Calculated properties

Within PBEsol on HSE06 geometries, the (S_O + H_i) complex in baddeleyite-type hafnium oxide (charge 0, spin 1/2, on the O site with 3 Hf at a mean 2.08 Å, about C1 symmetry, nucleus: O with 3 Hf at 2.05 to 2.11 Å and 1 H at 2.31 Å, 2.31 Å from the atom with the most spin) (remark: this charge is never the stable one) is found to have a ¹⁷O Fermi contact term of -3.53 MHz, a ¹⁷O anisotropic hfi parameter (A∥ − a)/2 of -2.85 MHz, a nuclear quadrupole coupling constant of ¹⁷O of -0.73 MHz and a Voronoi atomic spin population ρ of 0.020 electrons.